First-principles data

am-InGaZnO4, O atom (neighbours Zn at 1.84 Å (which has 3 O), Zn at 1.97 Å (5 O), In at 2.08 Å (5 O); 2.98 Å from the defect) at an O vacancy holding one H (charge +1; as H on metal; the missing O was bonded to 2 In, 1 Ga and 1 Zn; nearest metals Ga at 1.7 Å, In at 2.4 Å, Zn at 2.6 Å, In at 2.8 Å and Zn at 3.2 Å) by HSE06 on r²SCAN geometries (remark: such values missed their lab check; a learned potential made the glass; the sign means little, as η is near 1) -> quadrupole coupling C_Q of ¹⁷O 4.17 MHz, field-gradient asymmetry η 0.92